Calculated properties

At the PBE+rVV10L level, an ordered KBr0.5I0.5(110) slab (P4/mmm) (8.9 Å film) shows a CBM depth below vacuum of 2.05 eV.
According to DFT (PBEsol), Cd substituting for Ga (site 1 of 4) in a sheet of In2Ga4SeS5 (1 in 12) has a CBM depth below vacuum of 5.68 eV.
At the PBE0@PBE level, the (11-20) surface of 2H-SiC (P63mc) (7.7 Å film, hydrogen-capped) shows a CBM depth below vacuum of 1.40 eV.
At the AM05 level, an As-for-S substitution (As_S) in a sheet of gallium(II) sulfide (under +1.2% of biaxial strain in its plane, 12.5% As) (remark: doubtful) shows a CBM depth below vacuum of 5.44 eV.
According to PBE+D3(BJ), the (11-20) surface of CdZnS2 (R3m) (8.0 Å film) has a CBM depth below vacuum of 4.08 eV.
At the DFT (PBE) level, an ordered In0.2Ga0.4Al0.4As(010) slab (Cm) (8.2 Å film) shows a CBM depth below vacuum of 3.97 eV.
At the PBE+D3(BJ) level, an ordered Mg0.5Hg0.5S0.75Se0.25(11-20) slab (R3m) (4.2 Å film) shows a CBM depth below vacuum of 3.69 eV.
According to DFT (PBEsol), a wurtzite copper hydride(10-10) slab (7.3 Å film) has a CBM depth below vacuum of 4.08 eV.
According to DFT (PBEsol), the (11-20) surface of LiCrPBr (P3m1) (7.0 Å film) has a CBM depth below vacuum of 4.45 eV.
At the PBE0@PBE level, an ordered In0.5Al0.5Sb(11-20) slab (R3m) (9.1 Å film) shows a CBM depth below vacuum of 3.37 eV.
At the DFT (PBE) level, an ordered Sn0.5Ge0.5O2(001) slab (I4_1/a) (8.0 Å film) shows a CBM depth below vacuum of 6.41 eV.
At the r2SCAN+D3(BJ) level, a free-standing 2D crystal of manganese disulfide (P-1) (2 layers) shows a CBM depth below vacuum of 5.32 eV.